Simulation summary

Within r²SCAN on HSE06 geometries, the S-vacancy pair (SN–VGa) in GaN (charge +1, spin 3/2, about C3v symmetry, nucleus: N with 3 Ga at 1.93 to 1.94 Å, with the most spin, mean of 3 alike) (remark: the ground state is unsure; in a test radical the isotropic part was over 25% off the all-electron value) is found to have a ¹⁴N Fermi contact hyperfine constant of 20.5 MHz and a dipolar hyperfine coupling T of ¹⁴N (A∥ = A_iso + 2T) of 12.7 MHz.

Within HSE06, the O-Zr pair (ON–ZrAl) in AlN (charge 0, spin 1, about Cs symmetry, nucleus: N with 4 Al at 1.91 to 1.93 Å and 1 Zr at 2.69 Å, 2.69 Å from the atom with the most spin) (remark: the ground state is unsure) is found to have a ¹⁴N Fermi contact hyperfine constant of 7.74 MHz, a dipolar hyperfine coupling T of ¹⁴N (A∥ = A_iso + 2T) of -0.87 MHz, a ¹⁴N NQCC of 0.86 MHz, an EFG asymmetry parameter η of 0.24, a spin density integrated over the atom's Voronoi cell of 0.088 electrons and a local s-channel spin population (PAW-sphere projection) of 0.005 electrons.

Within DD-PBE0 on HSE06 geometries, the N-Ta pair (NO–TaHf) in HfZrO4 (space group Pc) (polar orthorhombic phase, Hf and Zr in alternate (001) planes, charge +1, spin 1/2, on the O site with 2 Hf and 1 Zr at a mean 2.11 Å, about C1 symmetry, nucleus: N with 1 Ta at 2.00 Å, 1 Hf at 2.25 Å and 1 Zr at 2.28 Å, part of the defect and with the most spin) (remark: this charge is never the stable one) is found to have a ¹⁴N Fermi contact hyperfine constant of 19.7 MHz, a dipolar hyperfine coupling T of ¹⁴N (A∥ = A_iso + 2T) of 36.7 MHz, a ¹⁴N NQCC of 5.56 MHz and a spin density integrated over the atom's Voronoi cell of 0.819 electrons.

The Al-N pair (AlTi–NO) in anatase (TiO2) (charge +1, spin 1/2, about Cs symmetry, nucleus: N with 1 O at 1.33 Å, 1 Al at 1.88 Å and 1 Ti at 1.95 Å, part of the defect and with the most spin) was studied in DD-PBE0 on HSE06 geometries, where its ¹⁴N Fermi contact hyperfine constant equals 21.5 MHz, its dipolar hyperfine coupling T of ¹⁴N (A∥ = A_iso + 2T) equals 33.0 MHz, its ¹⁴N NQCC equals -4.88 MHz and its spin density integrated over the atom's Voronoi cell equals 0.622 electrons.